Relaxed structures from a DFT study of Mn on Al's site in GaAlAs2 (P-4m2)

They can include metastable forms and reference structures, such as a clean host or a free molecule. Learned potentials proposed many of the starting structures, and made any amorphous part.

A periodic cell (Al11As24Ga12Mn, charge +2, net moment 2 μB), relaxed in HSE06 with forces of up to 0.15 eV/Å left:
48
Lattice="-4.0142 -8.0284 -5.6691 4.0142 -8.0284 5.6691 -8.0284 4.0142 5.6691" pbc="T T T"
Al -6.029 -6.017 -2.791
Mn -2 -6.018 -2.785
As -2.006 -12.057 -1.403
As -2.006 -8.084 -1.418
As -6.027 -8.035 -1.427
As -6.032 -3.988 -1.41
As -2.031 -3.962 -1.405
Ga -4.015 -12.036 -0.003
Ga -4.043 -8.029 0.003
Ga -8.062 -4.058 -0.018
Ga -4.051 -4.02 0.023
As 0.006 -14.032 1.413
As -4.012 -10.036 1.417
As -0.003 -10.033 1.447
As -8.026 -6.038 1.411
As -4.007 -6.031 1.423
As -0.003 -6.029 1.429
As -8.043 -2.009 1.4
As -4.033 -1.998 1.424
As -0.022 -2.005 1.425
Al -6.023 -10.026 2.819
Al -2.023 -10.017 2.838
Al -10.034 -6.066 2.794
Al -6.022 -6.014 2.821
Al -2.008 -6.018 2.84
Al -2.024 -2.02 2.842
Al -6.029 -2.018 2.871
As -6.021 -12.04 4.221
As -6.013 -8.022 4.228
As -2.004 -4.018 4.246
As -6.021 0.005 4.246
As -2.01 -8.026 4.258
As 2.006 -8.005 4.278
As -6.016 -4.028 4.253
Ga -8.002 -7.971 5.641
Ga -8.001 3.978 5.646
Ga -4.03 -7.983 5.651
Ga -0.007 -8.025 5.674
Ga -8.009 -4.012 5.669
Ga -4 -4.007 5.663
Ga -8.009 -0.016 5.667
Ga -4.015 -0.021 5.663
As -3.995 -6.009 7.092
As 0.024 -6.016 7.08
As -4.012 -2.012 7.088
Al -6.003 -5.977 8.479
Al -1.984 -6.029 8.494
Al -6.01 -2.005 8.485

A periodic cell (Al11As24Ga12Mn, charge +1, net moment 3 μB), relaxed in HSE06 with forces of up to 0.11 eV/Å left:
48
Lattice="-4.0142 -8.0284 -5.6691 4.0142 -8.0284 5.6691 -8.0284 4.0142 5.6691" pbc="T T T"
Al -6.091 -6.017 -2.846
As -2.011 -12.049 -1.418
As -1.998 -8.072 -1.425
As -6.027 -8.026 -1.445
As -6.045 -4.004 -1.426
As -2.009 -3.98 -1.418
Ga -0.007 -16.048 0.002
Ga -0.009 -12.035 0.002
Ga -4.033 -8.026 -0.017
Ga -8.038 -4.02 0.022
Ga -4.038 -4.022 -0.013
As -4.017 -10.036 1.414
As -0.021 -10.036 1.423
As -8.006 -6.037 1.42
As -4.014 -6.028 1.409
As -0.005 -6.025 1.421
As -3.969 -2.006 1.407
As 0.007 -2.004 1.402
As -0.061 -14.039 1.462
As -7.961 -2.005 1.47
Al -6.018 -10.025 2.841
Al -2.025 -10.018 2.839
Al -10.024 -6.05 2.793
Al -6.009 -6.027 2.844
Al -2.013 -6.02 2.83
Mn -10.037 -2.008 2.812
Al -5.952 -2.022 2.839
Al -1.982 -2.015 2.83
As -2.008 -4.017 4.238
As -6 -0.004 4.242
As -6.021 -12.025 4.268
As -6.021 -8.032 4.267
As -2.018 -8.022 4.256
As 1.993 -8.015 4.264
As -6 -4.024 4.252
Ga -8.006 -0.016 5.648
Ga -4.019 -8.017 5.69
Ga -0.014 -8.02 5.674
Ga -8.011 -4.008 5.655
Ga -3.999 -4.01 5.673
Ga -0.01 -4.008 5.659
Ga -4 -0.015 5.667
As -4.015 -6.013 7.104
As -0.051 -6.009 7.085
As -4.008 -2.01 7.099
Al -6.033 -5.988 8.476
Al -2.024 -6.011 8.526
Al -6.021 -2.007 8.487

A periodic cell (Al11As24Ga12Mn, net moment 4 μB), relaxed in HSE06:
48
Lattice="-4.0142 -8.0284 -5.6691 4.0142 -8.0284 5.6691 -8.0284 4.0142 5.6691" pbc="T T T"
Al -6.029 -6.03 -2.872
As -2.023 -12.029 -1.439
As -6.02 -8.016 -1.42
As -6.01 -4.032 -1.444
As -2.009 -8.036 -1.348
As -2.009 -3.994 -1.344
Ga -0.019 -12.06 -0.02
Ga -4.025 -8.038 0.027
Ga 0.009 -8.041 0.022
Ga -8.003 -4 -0.018
Ga -4.029 -3.998 0.022
Ga 0.014 -3.993 0.019
As -0.036 -14.052 1.397
As -4.024 -10.052 1.441
As 0.002 -10.066 1.423
As -8.021 -6.008 1.418
As -4.023 -6.017 1.435
As 0.006 -6.015 1.425
As -7.993 -2.005 1.4
As -3.997 -1.987 1.442
As 0.01 -1.972 1.433
Al -6.031 -10.041 2.844
Al -2.002 -10.043 2.833
Al -10.024 -5.985 2.828
Al -6.025 -6.02 2.847
Al -2.004 -6.009 2.827
Mn -10.034 -2.001 2.83
Al -6.02 -2.003 2.816
Al -1.993 -1.996 2.845
As -6.018 -12.049 4.25
As -6.024 -8.034 4.248
As -1.998 -8.021 4.219
As 1.997 -8.044 4.23
As -6.029 -4.007 4.245
As -2.012 -4.01 4.245
As -6.024 0.002 4.246
Ga -3.994 -8.046 5.647
Ga -0.005 -8.031 5.66
Ga -4.023 -4.017 5.666
Ga -0.006 -4.014 5.667
Ga -4.016 0.006 5.665
As -4.018 -6.037 7.08
As -0.025 -6.026 7.085
As -4.016 -2.007 7.087
Al -6.019 -6.055 8.488
Al -2.022 -6.023 8.502
Al -6.021 -2.006 8.494
Ga -4.026 -4.002 11.315

A periodic cell (Al11As24Ga12Mn, charge -1, net moment 5 μB), relaxed in HSE06:
48
Lattice="-4.0142 -8.0284 -5.6691 4.0142 -8.0284 5.6691 -8.0284 4.0142 5.6691" pbc="T T T"
Al -6.02 -6.03 -2.871
Al -1.998 -10.022 -2.805
As -2.023 -12.047 -1.444
As -2.008 -8.07 -1.382
As -6.014 -8.018 -1.417
As -6.001 -4.035 -1.443
As -1.998 -3.969 -1.382
Ga -0.029 -12.068 -0.003
Ga -3.998 -8.051 0.015
Ga -0.019 -8.057 0.012
Ga -8.031 -8.016 -0.003
Ga -7.997 -3.997 -0.008
Ga -3.995 -3.985 0.004
Ga -0.015 -3.973 0.017
As -0.04 -14.059 1.386
As -4.031 -10.053 1.446
As 0.01 -10.062 1.428
As -8.026 -6.011 1.423
As -4.014 -6.016 1.414
As 0.005 -6.015 1.401
As -7.978 -2.005 1.384
As -3.999 -1.99 1.444
As 0.023 -1.974 1.441
Al -1.999 -10.047 2.834
Al -6.016 -6.022 2.837
Al -1.997 -6.01 2.815
Al 1.997 -6.019 2.825
Mn -10.03 -2.005 2.838
Al -6.021 -1.996 2.819
Al -1.987 -1.992 2.84
Al -6.035 -10.044 2.855
Al 2 -10.048 2.86
As -1.995 -8.017 4.216
As 1.991 -8.023 4.219
As -6.034 -4.008 4.242
As -2.011 -4.01 4.241
As -6.026 -12.051 4.259
As -6.027 -8.028 4.252
As -6.035 0.003 4.251
Ga -3.99 -8.045 5.658
Ga -0.001 -8.028 5.666
Ga 3.984 -8.012 5.662
Ga -4.025 -4.022 5.668
Ga -0.003 -4.018 5.672
As -4.03 -6.031 7.088
As -0.029 -6.025 7.094
As -4.016 -2.006 7.084
Al -2.029 -6.019 8.51

A periodic cell (Al11As24Ga12Mn, charge +4), relaxed in HSE06:
48
Lattice="-4.0142 -8.0284 -5.6691 4.0142 -8.0284 5.6691 -8.0284 4.0142 5.6691" pbc="T T T"
Al -6.014 -6.004 -2.787
Mn -2.006 -6.017 -2.834
As -2.019 -7.92 -1.513
As -2.027 -4.121 -1.496
As -1.987 -12.034 -1.383
As -6.04 -8.047 -1.428
As -6.048 -3.987 -1.392
Ga -3.996 -12.052 -0.01
Ga -4.058 -8.006 -0.03
Ga -8.07 -4.048 -0.007
Ga -4.052 -4.044 -0.014
As -4.001 -10 1.418
As -0.015 -9.986 1.439
As -8.041 -6.041 1.416
As -4.013 -6.021 1.435
As -0.009 -6.013 1.449
As -4.04 -2.035 1.406
As -0.026 -2.037 1.414
As 0.13 -14.037 1.536
As -8.164 -2.007 1.496
Al -6.017 -10.028 2.798
Al -2.018 -10.018 2.835
Al -10.042 -6.038 2.795
Al -6.034 -6.03 2.799
Al -2.013 -6.042 2.832
Al 2.015 -6.027 2.845
Al -6.043 -2.025 2.824
Al -2.032 -2.027 2.8
As -6.022 -12.027 4.239
As -6.025 -0.018 4.22
As -6.013 -8.013 4.256
As -2.007 -8.028 4.309
As 2.018 -8.026 4.294
As -6.014 -4.016 4.253
As -2 -4.007 4.282
Ga -8 -3.981 5.642
Ga -8 -0.035 5.629
Ga -4.029 -0.015 5.642
Ga -7.985 -7.983 5.666
Ga -4.037 -7.997 5.672
Ga 0.017 -8.026 5.68
Ga -4.002 -4.02 5.656
Ga -7.991 3.983 5.659
As -3.991 -6.007 7.111
As 0.041 -6.019 7.104
As -4.024 -1.996 7.11
Al -6.002 -6.006 8.479
Al -1.971 -6.015 8.49

A periodic cell (Al11As24Ga12Mn, charge -2, net moment 4 μB), relaxed in HSE06:
48
Lattice="-4.0142 -8.0284 -5.6691 4.0142 -8.0284 5.6691 -8.0284 4.0142 5.6691" pbc="T T T"
Al -6.027 -6.027 -2.877
Al -2.003 -10.022 -2.812
Mn -2.028 -6.015 -2.82
As -2.025 -12.046 -1.446
As -2 -8.07 -1.392
As -6.012 -8.015 -1.42
As -5.999 -4.033 -1.448
As -1.99 -3.964 -1.392
Ga -0.02 -12.071 0
Ga -4.013 -12.047 0.012
Ga -3.984 -8.05 0.022
Ga -0.01 -8.063 0.014
Ga -8.026 -8.017 0.005
Ga -7.982 -3.991 0.013
Ga -3.983 -3.984 0.007
Ga -0.009 -3.972 0.023
As -0.054 -14.059 1.39
As 0.002 -10.068 1.431
As -8.036 -6.017 1.431
As -4.022 -6.012 1.419
As 0.003 -6.018 1.401
As -8.01 -2.003 1.413
As -4.008 -1.988 1.446
As 0.012 -1.972 1.442
As -4.032 -10.054 1.45
Al -1.995 -10.051 2.826
Al -6.031 -10.046 2.85
Al 2 -10.046 2.85
Al -6.017 -6.024 2.831
Al -1.996 -6.01 2.806
Al -6.027 -1.997 2.812
Al -1.991 -1.988 2.836
As -6.022 -8.028 4.244
As -1.992 -8.019 4.206
As 1.992 -8.023 4.211
As -6.028 -4.009 4.235
As -2.009 -4.01 4.234
As -6.032 0.004 4.245
As -6.018 -12.051 4.256
Ga -3.98 -8.053 5.671
Ga 0.005 -8.028 5.668
Ga 3.994 -8.009 5.664
Ga -4.019 -4.022 5.674
As -4.037 -6.03 7.091
As -0.04 -6.028 7.095
As -4.016 -2.007 7.087
Al -2.032 -6.016 8.504
Al -6.027 -2.002 8.484

A periodic cell (Al11As24Ga12Mn, charge -4, net moment 2 μB), relaxed in HSE06:
48
Lattice="-4.0142 -8.0284 -5.6691 4.0142 -8.0284 5.6691 -8.0284 4.0142 5.6691" pbc="T T T"
Mn -2.057 -5.999 -2.875
Al -2.005 -10.003 -2.778
Al -6.021 -6.033 -2.85
As -2.045 -12.044 -1.454
As -5.984 -4.029 -1.453
As -6.014 -8.018 -1.419
As -1.978 -8.023 -1.409
As -1.966 -3.981 -1.398
Ga -4.016 -12.051 0.025
Ga -3.961 -8.055 -0.009
Ga -8.011 -8.006 0.023
Ga -7.968 -3.995 0.003
Ga -3.956 -4.01 -0.008
Ga 0.007 -3.96 0.043
As -0.092 -14.052 1.353
As -0.018 -10.082 1.411
As -4.044 -10.046 1.439
As -8.05 -6.003 1.438
As -4.023 -6.028 1.401
As 0.007 -6.023 1.392
As -7.998 -2.006 1.4
As -4.009 -2.005 1.434
As 0.004 -1.956 1.456
Al -2.01 -10.052 2.837
Al -6.018 -6.023 2.837
Al -1.997 -6.01 2.805
Al 1.999 -6.019 2.828
Al -6.023 -1.992 2.822
Al 1.977 -10.057 2.857
Al -6.019 -10.049 2.878
Al -2.002 -1.991 2.853
As -6.011 -8.023 4.243
As -1.982 -8.019 4.201
As 1.976 -8.031 4.209
As -6.014 -4.011 4.231
As -2.014 -4.019 4.236
As -6.021 -12.053 4.264
As -6.024 0.003 4.255
Ga -8.05 -8.057 5.632
Ga -3.961 -8.056 5.663
Ga 0.007 -8.019 5.694
Ga 3.987 -8.015 5.656
Ga -8.023 -4.053 5.675
Ga -4.009 -4.021 5.693
As -4.054 -6.041 7.089
As -0.053 -6.021 7.113
As -4.014 -2.003 7.101
Al -2.048 -6.019 8.519

A periodic cell (Al11As24Ga12Mn, charge -3, net moment 3 μB), relaxed in HSE06:
48
Lattice="-4.0142 -8.0284 -5.6691 4.0142 -8.0284 5.6691 -8.0284 4.0142 5.6691" pbc="T T T"
Al -6.026 -6.032 -2.875
Al -2.009 -10.01 -2.805
Mn -2.031 -6.014 -2.847
As -2.025 -12.044 -1.45
As -6.006 -8.015 -1.417
As -1.998 -8.05 -1.391
As -5.989 -4.035 -1.448
As -1.987 -3.983 -1.391
Ga -0.017 -12.071 0.003
Ga -4.01 -12.048 0.021
Ga -0.011 -8.063 0.027
Ga -8.018 -8.012 0.016
Ga -3.974 -8.049 0.039
Ga -7.974 -3.993 0.016
Ga -3.971 -3.985 0.025
Ga -0.007 -3.97 0.034
As -0.062 -14.061 1.372
As -4.038 -10.059 1.444
As -0.002 -10.073 1.427
As -8.042 -6.013 1.43
As -4.024 -6.013 1.415
As -0.003 -6.017 1.393
As -8.008 -2.005 1.4
As -4.017 -1.982 1.441
As 0.006 -1.965 1.44
Al -2.002 -10.055 2.826
Al -6.037 -10.046 2.847
Al -6.02 -6.023 2.832
Al -1.999 -6.007 2.807
Al -6.033 -1.995 2.816
Al -1.999 -1.983 2.839
Al 1.998 -10.06 2.853
As -6.017 -8.029 4.241
As -1.987 -8.019 4.199
As 1.99 -8.026 4.205
As -6.026 -4.01 4.237
As -2.005 -4.008 4.232
As -6.027 0.005 4.249
As -6.013 -12.051 4.253
Ga -3.97 -8.054 5.675
Ga 0.007 -8.026 5.678
Ga 3.995 -8.012 5.664
Ga -4.014 -4.023 5.681
As -4.039 -6.032 7.084
As -0.04 -6.027 7.089
As -4.024 -2.006 7.08
Al -2.032 -6.019 8.503
Al -6.035 -2.002 8.481

A periodic cell (Al11As24Ga12Mn, charge +4, net moment 2 μB), relaxed in HSE06:
48
Lattice="-4.0142 -8.0284 -5.6691 4.0142 -8.0284 5.6691 -8.0284 4.0142 5.6691" pbc="T T T"
Al -6.018 -6.022 -2.802
Mn -1.993 -6.007 -2.804
As -1.994 -12.052 -1.385
As -2.036 -8.073 -1.389
As -6.035 -8.04 -1.418
As -6.031 -3.998 -1.409
As -2.012 -3.961 -1.374
Ga -4.066 -8.02 0.003
Ga -8.055 -4.045 -0.025
Ga -4.051 -4.012 0.002
As 0.002 -14.067 1.405
As -4.017 -10.022 1.433
As -0.008 -10.015 1.433
As -8.034 -6.03 1.415
As -4.013 -6.01 1.427
As -0.003 -6.019 1.446
As -8.023 -1.991 1.371
As -4.035 -2.008 1.431
As -0.01 -2.018 1.432
Al -6.034 -10.049 2.807
Al -2.013 -10.026 2.827
Al -10.029 -6.052 2.805
Al -6.028 -6.017 2.803
Al -2.009 -6.022 2.82
Al -6.039 -2.006 2.848
Al -2.017 -2.018 2.817
As -6.021 -12.044 4.238
As -6.019 -8.012 4.237
As -1.997 -8.016 4.274
As 2.011 -8.026 4.28
As -6.021 -4.014 4.258
As -2.001 -4.003 4.272
As -6.028 0.002 4.252
Ga -4.023 -7.982 5.631
Ga -4.004 -4.022 5.649
Ga -4.021 -0.011 5.645
Ga -7.999 3.958 5.637
Ga -7.989 -7.996 5.652
Ga 0.012 -8.027 5.671
Ga -8.005 -3.996 5.658
Ga 0.008 -4.029 5.659
Ga -7.996 -0.02 5.666
As -4.006 -6.006 7.101
As 0.019 -6.02 7.103
As -4.03 -1.996 7.1
Al -6.011 -5.995 8.475
Al -1.99 -6.027 8.489
Al -6.018 -2.021 8.504

A periodic cell (Al11As24Ga12Mn, charge -4, net moment 4 μB), relaxed in HSE06:
48
Lattice="-4.0142 -8.0284 -5.6691 4.0142 -8.0284 5.6691 -8.0284 4.0142 5.6691" pbc="T T T"
Al -6.039 -6.046 -2.886
Al -2.009 -10.003 -2.809
Mn -2.039 -6.013 -2.848
As -2.008 -12.04 -1.465
As -5.982 -4.042 -1.465
As -6.012 -8.013 -1.419
As -2.011 -8.049 -1.383
As -1.963 -3.983 -1.381
Ga 0.001 -12.07 0.016
Ga -3.984 -12.048 0.03
Ga -0.021 -8.067 0.029
Ga -8.002 -8.011 0.048
Ga -3.992 -8.049 0.048
Ga -7.971 -3.989 0.003
Ga -3.953 -3.979 0.03
Ga 0.025 -3.967 0.061
As -0.076 -14.073 1.363
As -0.005 -10.066 1.428
As -4.048 -10.049 1.439
As -8.043 -5.993 1.426
As -4.029 -6.014 1.403
As -0.01 -6.03 1.387
As -8.005 -2.018 1.397
As -4.023 -1.981 1.444
As 0.007 -1.948 1.439
Al -2.009 -10.045 2.827
Al -6.019 -6.038 2.833
Al -2.003 -6.013 2.805
Al -6.033 -1.976 2.822
Al -1.998 -1.974 2.835
Al 1.995 -10.071 2.854
Al -6.039 -10.031 2.85
As -6.023 -12.055 4.24
As -1.989 -8.015 4.202
As 1.978 -8.03 4.194
As -6.035 -4.009 4.226
As -1.993 -4.006 4.221
As -6.003 -8.03 4.253
As -6.011 0.01 4.263
Ga -3.95 -8.057 5.702
Ga 0 -8.035 5.688
Ga 3.98 -8.013 5.655
Ga -4.01 -4.024 5.676
As -4.05 -6.027 7.078
As -0.059 -6.04 7.082
As -4.027 -2.016 7.077
Al -2.042 -6.04 8.5
Al -6.037 -1.999 8.474

A periodic cell (Al11As24Ga12Mn, charge +2, net moment 4 μB), relaxed in DD-RSH-CAM:
48
Lattice="-4.0142 -8.0284 -5.6691 4.0142 -8.0284 5.6691 -8.0284 4.0142 5.6691" pbc="T T T"
Al -6.039 -6.023 -2.81
Mn -1.997 -6.022 -2.792
As -2.015 -12.044 -1.423
As -2.002 -8.133 -1.372
As -6.023 -8.031 -1.431
As -6.027 -4.003 -1.421
As -2.02 -3.916 -1.361
Ga -4.037 -8.037 0.008
Ga -8.055 -4.052 -0.02
Ga -4.045 -4.007 0.025
As -0.067 -14.036 1.363
As -4.021 -10.046 1.433
As -8.017 -6.034 1.417
As -4.001 -6.024 1.425
As 0.001 -6.024 1.43
As -7.961 -2.007 1.359
As -4.029 -1.989 1.442
As -0.008 -1.998 1.441
As -0.003 -10.037 1.457
Al -6.031 -10.032 2.825
Al -2.025 -10.024 2.839
Al -10.024 -6.051 2.797
Al -6.013 -6.023 2.82
Al -2 -6.01 2.833
Al -2.013 -2.011 2.837
Al -6.022 -2.012 2.877
As -6.026 -12.039 4.224
As -6.022 -8.026 4.228
As -2.005 -8.019 4.241
As -6.016 -4.033 4.246
As -2.004 -4.008 4.238
As -6.019 0.012 4.247
As 2.004 -8.01 4.258
Ga -8.018 -7.975 5.638
Ga -4.026 -7.988 5.643
Ga -8.009 3.975 5.643
Ga -0.004 -8.026 5.67
Ga -8.009 -4.021 5.676
Ga -4.002 -4.013 5.662
Ga -0.003 -4.014 5.668
Ga -8.006 -0.004 5.675
Ga -4.008 -0.019 5.664
As -4.009 -6.014 7.095
As -0.005 -6.022 7.094
As -4.017 -2.014 7.093
Al -6.009 -5.991 8.487
Al -2.008 -6.023 8.5
Al -6.014 -2.003 8.487

A periodic cell (Al11As24Ga12Mn, charge +1, net moment 3 μB), relaxed in DD-RSH-CAM:
48
Lattice="-4.0142 -8.0284 -5.6691 4.0142 -8.0284 5.6691 -8.0284 4.0142 5.6691" pbc="T T T"
Al -6.078 -6.023 -2.853
As -2.022 -12.047 -1.432
As -1.998 -8.125 -1.38
As -6.024 -8.032 -1.45
As -6.033 -4.007 -1.436
As -2.002 -3.931 -1.378
Ga -0.019 -12.037 -0.011
Ga -8.011 -8.041 -0.002
Ga -4.035 -8.025 -0.008
Ga -8.035 -4.021 0.006
Ga -4.035 -4.024 -0.004
As -0.088 -14.038 1.423
As -0.02 -10.053 1.44
As -4.033 -10.04 1.422
As -7.998 -6.031 1.423
As -4.009 -6.027 1.428
As -0.002 -6.023 1.417
As -7.919 -2.006 1.421
As -3.976 -2 1.415
As 0.02 -1.993 1.423
Al -6.027 -10.03 2.845
Al -2.034 -10.019 2.832
Al 1.993 -10.006 2.816
Al -10.011 -6.043 2.799
Al -6.008 -6.032 2.848
Al -2.001 -6.012 2.828
Mn -10.033 -2.014 2.817
Al -5.959 -2.013 2.838
Al -1.981 -2.014 2.821
As -2.015 -8.019 4.237
As 1.99 -8.011 4.247
As -6.007 -4.021 4.243
As -2.006 -4.009 4.231
As -6.002 0.001 4.242
As -6.032 -12.029 4.262
As -6.018 -8.038 4.264
Ga -4.01 -8.014 5.683
Ga -0.016 -8.017 5.669
Ga 3.996 -8.021 5.666
Ga -8.011 -4.022 5.667
Ga -4.002 -4.012 5.668
Ga -0.012 -4.016 5.665
Ga -8.002 0.001 5.661
As -4.024 -6.011 7.109
As -0.052 -6.016 7.105
As -4.01 -2.013 7.101
Al -2.035 -6.011 8.525
Al -6.024 -2.003 8.482

A periodic cell (Al11As24Ga12Mn, net moment 4 μB), relaxed in DD-RSH-CAM:
48
Lattice="-4.0142 -8.0284 -5.6691 4.0142 -8.0284 5.6691 -8.0284 4.0142 5.6691" pbc="T T T"
Al -6.044 -6.032 -2.877
As -6.007 -4.036 -1.454
As -2.025 -12.038 -1.444
As -6.017 -8.014 -1.422
As -2.01 -8.08 -1.335
As -2.005 -3.949 -1.329
Ga -0.025 -12.059 -0.025
Ga -4.026 -8.047 0.035
Ga 0.01 -8.046 0.025
Ga -7.997 -4.006 -0.024
Ga -4.03 -3.99 0.024
Ga 0.017 -3.987 0.026
As -0.069 -14.056 1.383
As 0.004 -10.069 1.43
As -8.021 -6.011 1.426
As -4.026 -6.015 1.437
As 0.007 -6.017 1.43
As -7.959 -2.003 1.383
As 0.015 -1.965 1.441
As -4.027 -10.06 1.456
As -3.989 -1.984 1.455
Al -6.034 -10.042 2.848
Al -1.998 -10.044 2.832
Al -10.023 -6.001 2.831
Al -6.025 -6.018 2.848
Al -2.006 -6.007 2.822
Mn -10.034 -2.001 2.833
Al -6.01 -2.002 2.817
Al -1.985 -1.994 2.848
As -6.017 -12.052 4.247
As -6.026 -8.031 4.244
As -1.991 -8.019 4.208
As 1.99 -8.034 4.222
As -6.027 -4.005 4.244
As -2.014 -4.01 4.239
As -6.027 0.002 4.243
Ga -3.987 -8.041 5.638
Ga -0.005 -8.033 5.66
Ga -4.021 -4.018 5.667
Ga -0.008 -4.012 5.664
Ga -4.016 0.007 5.662
As -4.021 -6.038 7.086
As -0.036 -6.024 7.085
As -4.013 -2.005 7.089
Al -6.021 -6.039 8.491
Al -2.026 -6.024 8.502
Al -6.019 -2.005 8.488
Ga -4.034 -4.004 11.306

A periodic cell (Al11As24Ga12Mn, charge -1, net moment 5 μB), relaxed in DD-RSH-CAM:
48
Lattice="-4.0142 -8.0284 -5.6691 4.0142 -8.0284 5.6691 -8.0284 4.0142 5.6691" pbc="T T T"
Al -6.035 -6.032 -2.874
Al -1.998 -10.033 -2.805
As -6.001 -4.037 -1.452
As -2.025 -12.053 -1.449
As -2.009 -8.1 -1.368
As -6.012 -8.017 -1.42
As -1.996 -3.94 -1.367
Ga -0.033 -12.064 -0.008
Ga -4.003 -8.058 0.024
Ga -0.013 -8.059 0.016
Ga -8.031 -8.015 -0.005
Ga -7.992 -4.006 -0.013
Ga -4 -3.979 0.009
Ga -0.009 -3.97 0.025
As -0.071 -14.06 1.374
As 0.012 -10.063 1.434
As -8.025 -6.015 1.431
As -4.016 -6.013 1.416
As 0.005 -6.017 1.408
As -7.948 -2.003 1.367
As 0.026 -1.97 1.446
As -4.032 -10.059 1.459
As -3.992 -1.989 1.455
Al -1.997 -10.047 2.834
Al -6.015 -6.02 2.837
Al -1.999 -6.009 2.813
Mn -10.029 -2.005 2.838
Al -6.012 -1.996 2.821
Al -1.981 -1.99 2.844
Al -6.038 -10.045 2.858
Al 1.999 -10.037 2.861
As -6.029 -8.026 4.245
As -1.989 -8.015 4.207
As 1.985 -8.016 4.212
As -6.03 -4.008 4.238
As -2.014 -4.01 4.234
As -6.036 0.003 4.246
As -6.024 -12.052 4.255
Ga -3.985 -8.037 5.649
Ga -0.001 -8.03 5.668
Ga 3.979 -8.015 5.653
Ga -4.023 -4.023 5.669
Ga -0.006 -4.016 5.67
As -4.032 -6.032 7.095
As -0.038 -6.023 7.094
As -4.015 -2.004 7.086
Al -2.031 -6.02 8.511
Al -6.029 -2.004 8.49

A periodic cell (Al11As24Ga12Mn, charge +4), relaxed in DD-RSH-CAM:
48
Lattice="-4.0142 -8.0284 -5.6691 4.0142 -8.0284 5.6691 -8.0284 4.0142 5.6691" pbc="T T T"
Al -6.038 -6.02 -2.841
Mn -2.005 -6.029 -2.814
As -2.034 -7.983 -1.485
As -2.003 -12.049 -1.402
As -6.037 -8.02 -1.431
As -6.028 -3.989 -1.405
As -2.003 -3.993 -1.423
Ga -4.013 -8.012 -0.022
Ga -8.026 -4.042 -0.022
Ga -4.001 -4.012 -0.017
As -4.015 -10.004 1.421
As -0.025 -10.008 1.415
As -8.033 -6.024 1.428
As -4.036 -5.998 1.434
As -0.022 -5.994 1.448
As -3.999 -1.986 1.43
As 0.009 -1.978 1.434
As 0.02 -14.06 1.507
As -8.053 -2.026 1.495
Al -6.014 -10.051 2.801
Al -2.006 -10.041 2.819
Al 1.998 -10.02 2.82
Al -10.011 -6.052 2.822
Al -2.023 -6.051 2.824
Al -6.024 -6.037 2.825
Al -5.994 -2.029 2.81
Al -1.983 -2.021 2.817
As -6.019 0.001 4.239
As -6.03 -12.02 4.256
As -6.028 -8.023 4.255
As -2.02 -8.027 4.276
As 1.995 -8.012 4.26
As -6.026 -4.005 4.251
As -2.014 -4.006 4.254
Ga -8.015 -4.004 5.639
Ga 0.008 -4.037 5.647
Ga -8.003 -0.009 5.634
Ga -8.001 -8.06 5.68
Ga -4.018 -8.073 5.675
Ga 0.01 -8.015 5.665
Ga -4.006 -4.04 5.651
Ga -3.997 -0.015 5.658
As -4.033 -6.016 7.111
As -0.02 -5.998 7.119
As -4.027 -2.002 7.108
Al -2.013 -6.024 8.498
Al -6.02 -2.029 8.492
Ga -4.013 -4.002 11.318

A periodic cell (Al11As24Ga12Mn, charge -2, net moment 4 μB), relaxed in DD-RSH-CAM:
48
Lattice="-4.0142 -8.0284 -5.6691 4.0142 -8.0284 5.6691 -8.0284 4.0142 5.6691" pbc="T T T"
Al -6.031 -6.021 -2.879
Al -1.993 -10.028 -2.81
Mn -2.022 -6.016 -2.827
As -2.032 -12.048 -1.461
As -1.992 -8.097 -1.369
As -6.025 -8.021 -1.44
As -5.989 -4.033 -1.448
As -1.994 -3.941 -1.369
Ga -0.038 -12.061 -0.007
Ga -4.004 -12.05 0.024
Ga -4 -8.051 0.009
Ga 0.009 -8.065 0.027
Ga -8.034 -8.017 0.001
Ga -7.975 -3.998 0.006
Ga -3.983 -3.985 0.025
Ga -0.009 -3.967 0.035
As -0.081 -14.056 1.367
As -0.001 -10.073 1.446
As -8.029 -6.016 1.433
As -4.012 -6.025 1.423
As 0.004 -6.014 1.403
As -7.965 -1.999 1.388
As -4.044 -10.044 1.452
As -4.005 -1.982 1.453
As 0.024 -1.973 1.454
Al -2.008 -10.053 2.828
Al -6.012 -6.019 2.83
Al -1.987 -5.998 2.807
Al -6.014 -1.997 2.819
Al -1.984 -2.003 2.83
Al 2 -10.051 2.851
Al -6.036 -10.049 2.852
As -6.037 -8.028 4.236
As -2.005 -8.013 4.198
As 1.991 -8.022 4.194
As -6.016 -4.009 4.235
As -1.996 -4.009 4.235
As -6.042 0.007 4.242
As -6.017 -12.052 4.255
Ga -3.996 -8.047 5.658
Ga 0.002 -8.026 5.662
Ga 3.989 -8.019 5.657
Ga -3.999 -4.019 5.683
As -4.042 -6.04 7.091
As -0.048 -6.035 7.109
As -4.022 -1.997 7.097
Al -2.04 -6.016 8.504
Al -6.03 -1.998 8.482
